We ran DFT (LDA) on SiH3F (P21/c) (+0.75% shear strain between [001] and [010]) and found that its electron effective mass is 1.09 m₀.